## Ge5C3 [P-43m]
r²SCAN results
remark: doubtful: it includes the strain energy of another functional's geometry
energy of mixing from Ge and C in the Fd-3m structure: 574.5 meV/atom